Computed values

formula, symmetry, system, method, result
HfO8Ti2Zr, #1, -, PBE, energy of mixing from ZrTiO4 and HfTiO4 in the Pc structure 0.121 meV/atom
ordered Rb0.4K0.6Cl, #12, "(010)-oriented surface, t_film = 8.0 Å", PBEsol, ionization energy 5.48 eV
AgAl2Cu, #47, -, r2SCAN, density of states within about 0.4 eV of the Fermi level 0.297 states/eV per atom
As3In4N, #160, "(11-20)-oriented surface, t_film = 8.1 Å", LDA, theoretical band gap 0.61 eV